Simulation summary

amorphous tantalum-oxygen (28.6 at.% Ta and 71.4 at.% O), Ag dopant on a Ta site (Ag$_{\mathrm{Ta}}$) by DFT-HSE06 (remark: this method missed its lab check; a learned potential made the glass) => standard deviation over sites of the vertical charge transition level above the VBM, charge -1 to -2 0.89 eV, standard deviation over sites of the vertical charge transition level above the VBM, charge -2 to -1 0.59 eV, standard deviation over sites of the vertical charge transition level above the VBM, charge -3 to -2 0.31 eV, standard deviation over sites of the vertical charge transition level above the VBM, charge -3 to -4 0.40 eV, standard deviation over sites of the vertical charge transition level above the VBM, charge -4 to -3 0.20 eV
amorphous silicon-nitrogen-oxygen (40 at.% Si, 40 at.% N and 20 at.% O), holes trapped by the film itself by DFT-HSE06 (remark: this method missed its lab check in oxides; a learned potential made the glass) => standard deviation over sites of the vertical charge transition level above the VBM, charge +2 to +1 0.40 eV
amorphous Si$_3$N$_4$, Se dopant on a Si site (Se$_{\mathrm{Si}}$) by DFT-HSE06 (remark: this method missed its lab check in oxides; a learned potential made the glass; only 3 of 6 sites gave a value) => standard deviation over sites of the vertical charge transition level above the VBM, charge +2 to +1 0.83 eV